Calculated properties

Compound	Symmetry	Case	Method	Remark	Result
GaCoMg	I4mm, #107	-	r²SCAN with spin–orbit coupling	-	orbital moments (spins along [0 0.44 1], Co) 0.057 μB
Zn4MnSe4S	Imm2	-	r2SCAN	-	rms displacement at 298 K (Se, a) 0.099 Å; rms displacement at 298 K (Se, b) 0.099 Å; rms displacement at 298 K (Se, c) 0.101 Å; rms displacement at 298 K (S, a) 0.104 Å; rms displacement at 298 K (S, b) 0.099 Å; rms displacement at 298 K (S, c) 0.105 Å
Ce2SiCl2	R-3m, #166	-	r²SCAN+rVV10	-	mean Bader basin volume (Ce) 22.7 Å³; mean Bader basin volume (Si) 34.6 Å³; mean Bader basin volume (Cl) 33.4 Å³
InIr2Sr2	C2/c, #15	-	r2SCAN	-	field gradient Vzz (Ir) -11.8 ×10²¹ V/m²; field gradient's asymmetry (Ir) 0.55
Ni2ZrY2	Immm, #71	-	r2SCAN	-	resistivity times mean free path along worst axis 25.6 ×10⁻¹⁶ Ω m²
Cr3Ni13	Amm2	-	r2SCAN	-	nearest neighbours (Ni–Ni) 2.45 Å; nearest neighbours (Cr–Ni) 2.46 Å
SrIrIn3Ga	Pmma	-	r2SCAN	-	quadrupole coupling size (Ir) 58.9 MHz; highest NQR line (Ir) 32.5 MHz
RuCoCa2O6	P-1, #2	-	r²SCAN+U	-	net moment 0.0 μB per atom
monoclinic gallia	-	Sn_{Ga}–v_{O} center	HSE06	shallow levels aren't counted	lowest stable charge 1 e
fergusonite yttrium orthoniobate	C2/c, #15	Nb_{i}	r²SCAN with HSE06 band edges	-	transition level above valence band (+2/+1) 3.53 eV; transition level below conduction band (+2/+1) 1.71 eV; transition level above valence band (+1/0) 3.77 eV; transition level below conduction band (+1/0) 1.47 eV; transition level above valence band (0/-1) 4.39 eV; transition level below conduction band (0/-1) 0.84 eV
HfGe2O6	C2/c, #15	Mn_{Hf}, in the growth that favours it most	r²SCAN with HSE06 band edges	further charges may be stable	formation energy with Fermi level in mid gap 1.09 eV
ZrP2S6	P4_2/m, #84	-	r²SCAN with spin–orbit coupling	-	undoped Seebeck coefficient (a, 900 K) -198 μV/K
V2RhGe	P21/m	-	r2SCAN	-	spin wave stiffness 2430 meV Å²; exchange stiffness 8.7 pJ/m
yttrium polyphosphate	Cc, #9	-	r2SCAN	-	rms displacement at 298 K (O, a) 0.127 Å; rms displacement at 298 K (O, b) 0.129 Å; rms displacement at 298 K (O, c) 0.130 Å
BiGaPt2	P2_1/m, #11	-	r2SCAN	-	field gradient's asymmetry (Bi) 0.16
Bi5Y3O12	I-43m, #217	-	r2SCAN	-	electron polaron mass 4.6 m_e